[HSE06] an O vacancy near the interface of nitrided SiO2 on the polar faces of 4H-SiC, 5.4 Å into the amorphous SiO2 from interface 2, the C face, (000-1), of 4H-SiC against nitrided SiO2, at a site bonded to 2 Si (remark: one site in one model; the carrier is trapped on other atoms nearby; its rebonding leaves an atom further out short of a bond; not converged with the cell's size; this method missed its lab check): trap energy ET − EV for the +2/+1 transition, with EV of 4H-SiC = 0.21 eV, +2/+1 transition level below the CBM of 4H-SiC = 2.93 eV, (+2/+1) charge transition level above the a-SiO₂ VBM = 2.53 eV, separation between the amorphous SiO₂ conduction-band edge and the +2/+1 trap level, EC − Et = 4.95 eV